At the r²SCAN level, Al(SO₄)F (No. 15) (T = 300 K) shows a phonon thermal conductivity of 7.8 W m-1 K-1, an isotope-pure lattice thermal conductivity (LTC) of 7.8 W m-1 K-1, a κL at 100 nm grain size of 6.3 W m-1 K-1, a lattice thermal diffusivity of 3.3 mm²/s, an isochoric heat capacity per unit volume of 2.36 MJ/(m³ K) and a mode-heat-capacity-weighted average anharmonic linewidth as a percentage of frequency of 1.6.
At the r2SCAN with spin–orbit coupling level, Sr₂ZnHfS₅ (No. 36) shows a carrier concentration n = p in the undoped material at 900 K of 2.8e+16 per cm³.
According to r2SCAN with spin–orbit coupling, holes in NbFeSb (F-43m) (remark: The undoped crystal's own electrons and holes change the coefficient by 10 μV/K or more up to 10¹⁸ per cm³ at 600 K and up to 10¹⁹ at 900 K, and the second set's often at heavier doping and lower temperature too. Those values, of which some even have their sign reversed, hang on the gap, and on giving electrons and holes the same relaxation time. HSE06 gives these bands a gap of 1.25 eV) has a Seebeck coefficient at 900 K and a carrier concentration of 1e+18 cm⁻³ of -97 μV/K, a Seebeck coefficient at 900 K and a carrier concentration of 1e+19 cm⁻³ of 422 μV/K, a Seebeck coefficient at 900 K and a carrier concentration of 1e+20 cm⁻³ of 422 μV/K and a Seebeck coefficient at 900 K and a carrier concentration of 1e+21 cm⁻³ of 233 μV/K.
At the r²SCAN level, CaMg(PO₄)F (No. 15) shows a highest longitudinal-optic (LO) polar mode frequency of 1117 cm-1.
According to r²SCAN, rhabdophane-type neodymium phosphate (T = 300 K) has a phonon frequency below which 50% of the heat is carried of 58 cm-1 and a phonon frequency below which 90% of the heat is carried of 162 cm-1.
At the r2SCAN with spin–orbit coupling level, CB electrons in (NH₄)₂NaInF₆ (No. 225) shows a Seebeck coefficient at 600 K and a carrier concentration of 1e+18 cm⁻³ of -508 μV/K, a Seebeck coefficient at 600 K and a carrier concentration of 1e+19 cm⁻³ of -312 μV/K and a Seebeck coefficient at 600 K and a carrier concentration of 1e+20 cm⁻³ of -135 μV/K.
According to r2SCAN with spin–orbit coupling, gamma-palladium(II) chloride (remark: The undoped crystal's own electrons and holes change the coefficient by 10 μV/K or more up to 10¹⁸ per cm³ at 600 K and up to 10¹⁹ at 900 K, and the second set's often at heavier doping and lower temperature too. Those values, of which some even have their sign reversed, hang on the gap, and on giving electrons and holes the same relaxation time. r2SCAN usually makes a gap too narrow. HSE06 gives these bands a gap of 2.08 eV) has a σ/τ (undoped, 600 K) of 0.0038 ×10¹⁸ per Ω m s and a σ/τ (undoped, 900 K) of 0.092 ×10¹⁸ per Ω m s.
According to r2SCAN+rVV10 and r2SCAN, iodic acid (HIO₃) (No. 19) has a second-order elastic constant C44 of 22.2 GPa, a second-order elastic constant C55 of 26.1 GPa and a second-order elastic constant C66 of 19.3 GPa.
According to r²SCAN, CdIn2Se4 (I-42m) has a one-dimensional root-mean-square displacement of selenium at 0 K of 4.6 pm, a one-dimensional root-mean-square displacement of selenium at 300 K of 11.7 pm, a one-dimensional root-mean-square displacement of cadmium at 0 K of 4.7 pm, a one-dimensional root-mean-square displacement of cadmium at 300 K of 13.6 pm, a one-dimensional root-mean-square displacement of indium at 0 K of 4.2 pm and a one-dimensional root-mean-square displacement of indium at 300 K of 11.8 pm.
According to HSE06 with spin–orbit coupling, p-type conduction in IrGeP (No. 31) has a Seebeck coefficient at 900 K and a carrier concentration of 1e+18 cm⁻³ of 176 μV/K, a Seebeck coefficient at 900 K and a carrier concentration of 1e+19 cm⁻³ of 359 μV/K, a Seebeck coefficient at 900 K and a carrier concentration of 1e+20 cm⁻³ of 292 μV/K and a Seebeck coefficient at 900 K and a carrier concentration of 1e+21 cm⁻³ of 160 μV/K.
According to r²SCAN, CaLaCu₄ (No. 71) has a total e–ph coupling constant of 0.46, a relative contribution of the three lowest phonon branches to λ of 45 %, a superconducting Tc of 0.44 K, an anisotropic superconducting transition temperature of 0.46 K, a superconducting transition temperature from the McMillan formula of 0.52 K and an Allen-Dynes superconducting critical temperature of 0.52 K.
At the r2SCAN with spin–orbit coupling level, CB electrons in ZnHfN₂ (No. 141) shows a Seebeck coefficient at 900 K and a carrier concentration of 1e+18 cm⁻³ of -583 μV/K, a Seebeck coefficient at 900 K and a carrier concentration of 1e+19 cm⁻³ of -386 μV/K, a Seebeck coefficient at 900 K and a carrier concentration of 1e+20 cm⁻³ of -198 μV/K and a Seebeck coefficient at 900 K and a carrier concentration of 1e+21 cm⁻³ of -74 μV/K.